DFT results

DFT-PBEsol predicts that Ar in an interstitial position in β-trisilicon tetranitride (in the lowest-energy configuration along its migration path) (remark: not checked against measurements) has a P_min (q = 0), lowest principal value of the elastic dipole tensor Pij (P > 0 for expansion) of -0.6 eV, an intermediate eigenvalue of the elastic dipole tensor in charge state 0 (positive for lattice expansion) of 10.7 eV and a largest eigenvalue of the defect force-dipole tensor at charge 0 (positive when the defect expands the lattice) of 10.7 eV.
DFT-HSE06 gives a Cu-for-Al substitution in rhombohedral lanthanum aluminium oxide (lowest-energy configuration for each charge state) (remark: rough, as the host's stress is far from linear; not checked against measurements) a lowest eigenvalue of the elastic dipole tensor in charge state -2, with the Fermi level at the VBM (positive for lattice expansion) of 17.2 eV, a middle principal elastic dipole moment at charge -2, Fermi level at VBM (sign convention: positive expands the crystal) of 19.7 eV and a highest principal component of the elastic dipole tensor, P_max (charge state -2, Fermi level at the valence band maximum, positive for expansion of the host) of 19.7 eV.
DFT-r2SCAN gives a Zn-vacancy complex in Si (elemental silicon) (lowest-energy configuration for each charge state) a P_min (q = 0), lowest principal value of the elastic dipole tensor Pij (P > 0 for expansion) of -22.1 eV, an intermediate eigenvalue of the elastic dipole tensor in charge state 0 (positive for lattice expansion) of -10.7 eV and a largest eigenvalue of the defect force-dipole tensor at charge 0 (positive when the defect expands the lattice) of -10.7 eV.
DFT-r2SCAN gives Ge in an interstitial position in zinc-blende carborundum (in the lowest-energy configuration along its migration path) (remark: not checked against measurements) a lowest eigenvalue of the elastic dipole tensor in charge state +4, with the Fermi level at the VBM (positive for lattice expansion) of 17.4 eV, a middle principal elastic dipole moment at charge +4, Fermi level at VBM (sign convention: positive expands the crystal) of 18.5 eV and a highest principal component of the elastic dipole tensor, P_max (charge state +4, Fermi level at the valence band maximum, positive for expansion of the host) of 19.0 eV.